First-principles data

According to DFT-PBEsol, Cs2Rb2K3NaS4 in Fmm2 has a B0 of 17 GPa.
At the DFT-PBEsol level, RbSnTe2F in P21/m, No. 11 shows a B0 of 20 GPa.
At the DFT-PBEsol level, PbTe (lead telluride) in P63/mmc, No. 194 shows a B0 of 43 GPa. As measured, PbTe (NaCl-type, Fm-3m) has a bulk modulus of 38.9 GPa (298 K, X-ray diffraction).
At the DFT-PBEsol level, Cs2ZnF5 in P4/mmm shows a B0 of 23 GPa.
According to SevenNet-0 (machine-learned potential), rubidium mercury aluminum fluoride (RbHgAlF6) in P312, No. 149 has a B0 of 26 GPa.
According to PET-MAD-S 1.6 (machine-learned potential), Ag2Zn2AlGaSe6 in P1, No. 1 has a B0 of 55 GPa.
At the DFT-PBEsol level, KLi2PO3S in Cm, No. 8 shows a B0 of 35 GPa.
At the DFT-r2SCAN level, HfTe4 in P4/mcc shows a B0 of 30 GPa.
According to SevenNet-l3i5 (machine-learned potential), Ag4Pd2GaAl in P-6m2 has a B0 of 105 GPa.
According to SevenNet-0 (machine-learned potential), Ti2CoAl3 in R-3m has a B0 of 131 GPa.
At the SevenNet-l3i5 (machine-learned potential) level, SrCdZnSi2 in I-4m2 shows a B0 of 52 GPa.
At the DFT-PBEsol level, hcp barium in P63/mmc, No. 194 (initial structure: hcp) shows a B0 of 9 GPa. In the lab, Ba (Im-3m) shows a bulk modulus of 10.3 GPa (300 K).
At the DFT-PBEsol level, WMo2Ru5 in Fmm2 shows a B0 of 319 GPa.
According to SevenNet-l3i5 (machine-learned potential), WSiC2 in P63mc, No. 186 has a B0 of 272 GPa.
At the SevenNet-0 (machine-learned potential) level, PbRuTeO6 in P312, No. 149 shows a B0 of 75 GPa.
According to DFT-HSE06, intermetallic RuRh2In in Fm-3m, No. 225 (remark: doubtful: the cell is unstable against strain in DFT) has a B0 of 184 GPa.
At the DFT (LDA) level, AgIn3As2Se2 in P-4m2, No. 115 shows a B0 of 61 GPa.
At the PET-OMat-S (machine-learned potential) level, intermetallic WRuCoPd in Pmmm, No. 47 shows a B0 of 243 GPa.
At the HISS level, Ba3Mg3Sb2AsH3 in R3, No. 146 shows a B0 of 38 GPa.
According to Stillinger-Weber (force field), HgCd3S2Te2 in P3m1 has a B0 of 48 GPa.
At the MACE-MPA-0 (machine-learned potential) level, Ti3VC2Si2 in P3m1, No. 156 shows a B0 of 168 GPa.
According to DFT-PBEsol, Tl2SeSO5 in P1, No. 1 has a B0 of 18 GPa.
At the DFT-PBEsol level, Ra2LaPO6 in Fm-3m, No. 225 shows a B0 of 148 GPa.
According to DFT-HSE06, niobium vanadium nitride (NbVN2) in P3m1, No. 156 has a B0 of 260 GPa.
According to DFT-HSE06, KLaSrF6 in P3 has a B0 of 56 GPa.
According to DFT-PBEsol, NbRhNi4 in F-43m has a B0 of 254 GPa.
At the DFT-HSE06 level, lithium copper bismuth sulfide (Li2CuBiS4) in I-42m, No. 121 shows a B0 of 41 GPa.
At the DFT-PBEsol level, CsKLuInCl6 in R3, No. 146 shows a B0 of 17 GPa.
At the DFT-PBEsol level, cesium mercury bismuth fluoride (CsHgBiF6) in P312, No. 149 shows a B0 of 21 GPa.
At the DFT-PBEsol level, Li3NbO4 in I-42m shows a B0 of 63 GPa.
According to PET-OMAD-S (machine-learned potential), NbRh5 in Cmmm has a B0 of 268 GPa.
According to MACE-MPA-0 (machine-learned potential), CaCu2GeSi in I4mm has a B0 of 86 GPa.